First-principles data

When the neutral As self-interstitial in Ga₂Al₃As₃Sb₂ (P1, no. 1) (pure-element reservoirs, 30-atom supercell) is calculated with DFT (PBE) (remark: doubtful: it includes the strain energy of another functional's geometry), the formation energy E_f is 2.78 eV.